Calculated properties

crystal, space group, case, functional, remark, formation energy [eV per atom]
Nb6AgPd3, Amm2, -, MS0, -, -0.20
Ge3Hg3Se5Te, "C2/m, #12", -, MACE-MPA-0 (machine-learned potential), -, -0.11
Co3Ni, "R-3m, #166", -, r²SCAN, doubtful: it includes the strain energy of another functional's geometry, 0.00
Fe6CdSi, "R-3m, #166", ferromagnetic configuration, rVV10, doubtful: it includes the strain energy of another functional's geometry, 0.10
Sc2RhCu, "Fm-3m, #225", -, r2SCAN+SOC, -, -0.67
TiPd3Au2, Cmmm, -, PET-OMat-S (machine-learned potential), -, -0.46
CdHg3Ge2Si2P8, C2, -, PET-OMAD-S (machine-learned potential), -, 0.00
Ag3NO3Se, "R3c, #161", -, vdW-DF-cx, doubtful: it includes the strain energy of another functional's geometry, 0.10